Compound	Space group	Functional	Volume [Å³ per atom]
Kr (krypton)	Fm-3m	rVV10	42.5